First-principles data

AlInB<sub>4</sub>SbAs<sub>5</sub> [Cm]; GGA-PBEsol; calculated band gap: 0.0 eV
CrMoAs2 [Pmc21], (010) surface, 12.5 Å film; HSEsol; calculated band gap: 0.0 eV
YNiAl<sub>3</sub>(001) surface [Pnma], film 5.3 angstroms in thickness; PBEsol+DMFT; calculated band gap: 0.0 eV
PdPt<sub>3</sub>Ni<sub>6</sub> [Pm]; GGA-PBEsol; calculated band gap: 0.0 eV
TiNb<sub>2</sub>Mo<sub>3</sub> [Amm2]; HISS+SOC; calculated band gap: 0.0 eV
La<sub>8</sub>AgCu<sub>2</sub>(010) surface [C2/m], film 7.7 angstroms in thickness; HISS; calculated band gap: 0.0 eV
SrAg<sub>2</sub>GaSi, slab model of the (100) surface, film thickness ~9 Å, plane indexed on the ordered lattice, Pd replacing the outermost Ag atoms; HSE; calculated band gap: 0.0 eV
CsEuS<sub>2</sub> [R-3m]; HSE (remark: doubtful); calculated band gap: 1.1 eV
RbCaCl<sub>3</sub>(11-20) surface [R3c], film 7.5 angstroms in thickness; PBEsol+D3; calculated band gap: 5.2 eV
AuSn [Pnma], (110) surface, 9.9 Å film; HSE; calculated band gap: 0.0 eV; vs expt.: bulk AuSn (B8_1, P63/mmc): band gap 0 eV (a metal, no gap)
LaPtAuAl2, (100) film, about 9 Å thick (on the ordered crystal's own axes); HSEsol; calculated band gap: 0.0 eV
Zr<sub>2</sub>Sn<sub>3</sub>S<sub>7</sub>Se<sub>3</sub> [Cm]; HISS; calculated band gap: 1.8 eV
Na<sub>2</sub>CdTiO<sub>4</sub>(100) surface [I-4], film 7.6 angstroms in thickness; HSE; calculated band gap: 3.6 eV
PtPd5 [P-6m2], (11-20) surface, 5.4 Å film; r²SCAN; calculated band gap: 0.0 eV
rutile TiO2 [P42/mnm]; GGA-PBEsol; calculated band gap: 1.8 eV; vs expt.: band gap 3.1 eV (rutile, bulk)
MgScRhPd(110) surface [F-43m], film 11.2 angstroms in thickness; vdW-DF3-opt1; calculated band gap: 0.0 eV
beta-SrHN; TASK; calculated band gap: 3.4 eV
ordered KTe<sub>0.5</sub>Se<sub>1.5</sub>(001) surface [P2<sub>1</sub>/c], film 6.3 angstroms in thickness; HSE; calculated band gap: 2.9 eV
Mg4Pt2GaSi [P-6m2], (11-20) surface, 4.3 Å film; r2SCAN+SOC; calculated band gap: 0.0 eV
Sr<sub>4</sub>PbSe<sub>5</sub> [I4/m]; HSE; calculated band gap: 2.7 eV
ordered CdSe<sub>0.5</sub>S<sub>0.5</sub> [Cmmm]; B1WC; calculated band gap: 1.9 eV
AuCu<sub>4</sub>Ag<sub>2</sub>In<sub>2</sub> [C2/m]; GAM; calculated band gap: 0.0 eV
CoSn4 [Ccce], (110) surface, 10.9 Å film; HSE; calculated band gap: 0.0 eV
MnPt<sub>3</sub>O<sub>8</sub> [R-3m], free-standing 2D crystal, number of layers: 1; PBEsol+DMFT (remark: not the ground state); calculated band gap: 1.8 eV